First-principles data

## Co-Fe compound CoFe (space group R$\bar{3}$m)
LAK results
near-Fermi-level density of states (DOS, window half-width ≈ 0.2 eV): 0.718 states/eV per atom
mean Fermi velocity ⟨v$_{F}$⟩: 3.784 10⁵ m/s
degree of spin polarisation around E$_{F}$: -67.72 %
largest local magnetic moment (spin contribution): 2.848 μ_B
experiment: CoFe (ordered CsCl type, Pm-3m): ordered moment = 3.05 μB (for Fe, approximate)